Computed values

Mn4GaC2As (P-6m2), (11-20) surface, 4.4 Å film | PBEsol+DMFT | largest lasting moment of a d shell in the paramagnet 2.451 μB | largest instantaneous moment of a d shell 2.919 μB
YSc4AlN6(100) slab (C2/m), 14.2-Å-thick slab | HSE06 (remark: doubtful: it includes the strain energy of another functional's geometry) | surface energy 2.9 J/m2
Zr4SeS3 (I4mm) | GFN1-xTB (tight binding) | volume 20 Å³/atom
NbPt7 (C2/m), Nb_Pt^0 (next to 12 Pt), supercell size: 32 atoms | r2SCAN | density of states within about 0.4 eV of the Fermi level 0.663 states/eV per atom